{"formula": "NaSc2B3", "sg": "P-3m1", "xc": "r²SCAN+rVV10", "D_calc [g cm⁻³]": 2.79, "formation energy ΔEcp relative to the most competing phases [meV atom⁻¹]": 72, "cohesive energy Ec [eV atom⁻¹]": 5.36, "D(EF) [per eV per atom]": 0.46}